1. Ga1 La1 Zn1 [Ima2], on the lattice of LaZnAl: r²SCAN mean distance to the nearest neighbour 2.797 Å, mean distance from the Ga site to its 4 nearest neighbours 2.770 Å
2. manganese hexafluorotitanate [R-3], on the lattice of MnNiF6: r²SCAN mean distance to the nearest neighbour 1.887 Å, mean distance from the Ti site to its 6 nearest neighbours 1.863 Å
3. dicopper tin trisulfide [Imm2], +2% biaxial strain in the (001) plane, other dimensions held: r²SCAN mean distance to the nearest neighbour 2.348 Å, shortest distance from S to its first shell of neighbours 2.319 Å, longest distance from S to its first shell of neighbours 2.539 Å
4. yttrium scandate [P21/m], on the lattice of LaScO3: r²SCAN mean distance to the nearest neighbour 2.081 Å, mean distance from the Y site to its 7 nearest neighbours 2.487 Å
5. Al1 As1 Ga1 Sb1 [R3m], +3% shear strain between [11-20] and [0001]: r²SCAN mean distance to the nearest neighbour 2.520 Å, shortest distance from Sb to its first shell of neighbours 2.592 Å, longest distance from Sb to its first shell of neighbours 2.671 Å
6. Au1 Ir1 Mn1 Pt1 [Pmmm], on the lattice of TiIrPtAu: r²SCAN mean distance to the nearest neighbour 2.742 Å, mean distance from the Mn site to its 12 nearest neighbours 2.787 Å
7. Al3 P2 Sb1 [I-4m2], +2% uniaxial strain along [001], other dimensions held: r²SCAN mean distance to the nearest neighbour 2.456 Å, shortest distance from Al to its first shell of neighbours 2.421 Å, longest distance from Al to its first shell of neighbours 2.624 Å
8. Hg1 P1 Sb1 [R3m]: GGA-PBEsol (remark: doubtful) mean distance to the nearest neighbour 2.771 Å, lattice constant c 18.33 Å
9. Au1 Ga3 La1 [I4mm], on the lattice of LaNiGa3: r²SCAN mean distance to the nearest neighbour 2.613 Å, mean distance from the Au site to its 5 nearest neighbours 2.487 Å
10. Cd3 Hg2 Se5 [R3m], +1% biaxial strain in the (10-10) plane, other dimensions held: r²SCAN mean distance to the nearest neighbour 2.677 Å, shortest distance from Hg to its first shell of neighbours 2.689 Å, longest distance from Hg to its first shell of neighbours 2.695 Å
11. Nb2VAu [Ama2], on the lattice of Nb2VRh: r²SCAN mean distance to the nearest neighbour 2.570 Å, mean distance from the Au site to its 12 nearest neighbours 2.811 Å
12. orthorhombic tungsten(VI) oxide [Pbcn], at 3 GPa: HSE (remark: doubtful: two programs disagree under PBEsol) mean distance to the nearest neighbour 1.775 Å, shortest distance from W to its first shell of neighbours 1.752 Å, longest distance from W to its first shell of neighbours 2.117 Å